Calculated properties

Task: estimate the the study of adsorption in HSE06 (starting from r²SCAN+rVV10's structures) result for a (100) slab of Mg3ZnTe4 (P-43m).
Answer: HSE06 ΔE_ads(O) 0.90 eV, HSE06 ΔE_ads(S) 0.31 eV and ΔΔE_ads(O − S) from HSE06 hybrid DFT 0.59 eV

Q: What does the study of adsorption in HSE06 (starting from r²SCAN+rVV10's structures) give for the (011) surface of BaGa2Te2Se2 (Cccm)?
A: The HSE06 ΔE_ads(O) is 1.27 eV, the HSE06 ΔE_ads(S) is 0.02 eV and the ΔΔE_ads(O − S) from HSE06 hybrid DFT is 1.25 eV.